amorphous In-Zn oxide (In:Zn = 1:5), Zn atom (with a share of the trapped electrons; neighbours O at 2.04, 2.05 and 2.08 Å; nearest metal Zn at 2.70 Å; 1.51 Å from the defect) at an O vacancy (charge 0; the missing O was bonded to 4 Zn; nearest metals Zn at 1.5 Å, Zn at 1.8 Å, Zn at 2.0 Å, Zn at 2.4 Å and Zn at 3.2 Å)
functional: HSE06 ΔSCF on r²SCAN geometries
remark: not checked against measurements; a learned potential made the glass
ΔBE(Zn 2p) relative to the Zn mean in the defect-free film: 0.08 eV

monoclinic ZnGaInO4 (P2/m), substitutional vanadium on the Ga site, Ga and Zn ordered in rows, charge +2, atom: Zn with 5 O at 1.96 to 2.27 Å, 3.4 Å from the defect
functional: PBEsol ΔSCF on r²SCAN geometries
remark: such values missed their lab check, which had only other elements
Zn 2p XPS chemical shift relative to the defect-free host: 0.78 eV

amorphous In-Ga-Zn-O (In:Ga:Zn = 1:2:1), Zn atom (neighbours O at 1.91, 1.94, 1.96 and 2.15 Å; nearest metal Ga at 2.90 Å; 3.14 Å from the defect) at an O vacancy (charge +2; the missing O was bonded to 3 Ga; nearest metals Ga at 2.0 Å, Ga at 2.1 Å, Ga at 2.2 Å, Zn at 2.7 Å and Zn at 3.1 Å)
functional: HSE06 ΔSCF on r²SCAN geometries
remark: not checked against measurements; a learned potential made the glass; without the cell's charged background, about 0.2 eV higher per unit of positive charge
ΔBE(Zn 2p) relative to the Zn mean in the defect-free film: -0.26 eV

amorphous HfO2/amorphous InGaZnO4 heterostructure, Zn atom (bonded to 4 O at 1.88 to 2.16 Å; 6.1 Å into the amorphous InGaZnO4 from the interface) in a stack
functional: r²SCAN ΔSCF on HSE06 geometries
remark: atoms' shifts narrowly missed their lab check; one small model of the interface
ΔEB(Zn 2p) referenced to the average line position inside the a-InGaZnO4 layer: 0.35 eV

amorphous In-Zn oxide (In:Zn = 1:1), Zn atom (with a share of the trapped electrons; neighbours O at 1.95 and 1.96 Å; nearest metal Zn at 2.59 Å; 1.35 Å from the defect) at an O vacancy (charge 0; the missing O was bonded to 1 In and 3 Zn; nearest metals Zn at 1.4 Å, Zn at 1.8 Å, Zn at 1.9 Å, In at 2.3 Å and Zn at 3.0 Å)
functional: HSE06 ΔSCF on r²SCAN geometries
remark: not checked against measurements; a learned potential made the glass
ΔBE(Zn 2p) relative to the Zn mean in the defect-free film: 0.33 eV

amorphous In-Ga-Zn-O (In:Ga:Zn = 1:3:6), Zn atom (neighbours O at 1.94, 2.05, 2.09, 2.16 and 2.20 Å; nearest metal Zn at 2.75 Å), melt-quench model no. 2, without defects
functional: HSE06 ΔSCF on r²SCAN geometries
remark: not checked against measurements; a learned potential made the glass
ΔBE(Zn 2p) relative to the Zn mean in the defect-free film: 0.00 eV

amorphous Al2O3/amorphous InGaZn4O7 heterostructure, Zn atom (bonded to 3 O at 1.86 to 1.95 Å; 3.1 Å from the defect's centre; 1.6 Å into the amorphous InGaZn4O7 from the interface) at an O vacancy with 2 N in place of 2 O beside it (charge +3; spin moment 1 μB; 1.3 Å into the amorphous Al2O3 from the interface) in a stack
functional: r²SCAN ΔSCF on HSE06 geometries
remark: atoms' shifts narrowly missed their lab check; one small model of the interface; the mean of any spin-split line; includes a wider rearrangement of the stack; atoms move off their sites
zinc 2p binding energy minus its average over the interior of the amorphous InGaZn4O7 lacking the defect: 1.24 eV

amorphous In-Ga-Zn-O (In:Ga:Zn = 3:1:2), Zn atom (neighbours O at 1.99, 2.05, 2.05 and 2.14 Å; H at 1.82 Å; nearest metal In at 2.74 Å; 1.82 Å from the defect) at interstitial H (charge -1; as H on metal; nearest metals Zn at 1.8 Å, In at 1.9 Å, In at 2.8 Å, Zn at 3.1 Å and Ga at 3.3 Å)
functional: LAK ΔSCF on r²SCAN geometries
remark: not checked against measurements; a learned potential made the glass; usually not the lowest form at this charge; without the cell's charged background, about 0.2 eV higher per unit of positive charge
ΔBE(Zn 2p) relative to the Zn mean in the defect-free film: -0.16 eV